Q: What does LDA give for rutile TiO2 with 2 Al for Ti and 1 O vacancy in 8 formula units (lowest arrangement found, (110) film at +2% biaxial strain, space group Cm, the ideal rutile cell's axes a ≤ b, single domain at 0 K and fixed strain) (remark: the same calculation in r2SCAN+rVV10 missed its lab check; the field probably drives it into or near another form; the cell is polar, so this may be a frozen ferroelectric's response; r2SCAN+rVV10 missed a lab check of how strain shifts anatase's soft mode; undoped rutile TiO2 comes out much too soft)?
A: The change in out-of-plane polarization from 0 to 1 MV/cm, for the softer sign of the field is 19.68 μC/cm² and the out-of-plane energy storage density at 1 MV/cm (softer polarity) is 12.38 J/cm³.

Q: What does PBEsol give for Sr-site-substituted SrTiO3 in the perovskite structure (3 Ba per 4 f.u.) (lowest arrangement found, (001) film at -3% biaxial strain, space group P4mm, pseudocubic axes a ≤ b, single domain at 0 K and fixed strain) (remark: the same calculation in r2SCAN+rVV10 missed its lab check; for one orientation of the dopants; the cell is polar, so this may be a frozen ferroelectric's response; r2SCAN+rVV10 missed a lab check of how strain shifts anatase's soft mode; omits the quantum motion that keeps real SrTiO3 non-polar)?
A: The change in out-of-plane polarization from 0 to 1 MV/cm, for the softer sign of the field is 1.95 μC/cm² and the out-of-plane energy storage density at 1 MV/cm (softer polarity) is 0.99 J/cm³.

Task: estimate the PBEsol result for perovskite SrTiO3 ((111) film at +3% biaxial strain, space group Cc, pseudocubic axes a ≤ b ≤ c, single domain at 0 K and fixed strain) (remark: the same calculation in r2SCAN+rVV10 missed its lab check; the cell is polar, so this may be a frozen ferroelectric's response; r2SCAN+rVV10 missed a lab check of how strain shifts anatase's soft mode; omits the quantum motion that keeps real SrTiO3 non-polar).
Answer: change in out-of-plane polarization from 0 to 1 MV/cm, for the softer sign of the field 5.58 μC/cm² and out-of-plane energy storage density at 1 MV/cm (softer polarity) 2.86 J/cm³